DFT results

RPBE run on Cl at the Σ3(111)[1-10] coherent twin boundary in fcc Ir, boundary loaded with 1.3 solute atoms per nm² (remark: the same calculation in r2SCAN missed its lab check) finished: lowest segregation energy E_seg,min with respect to the most stable solute site in bulk Ir (negative if bound) = -0.16 eV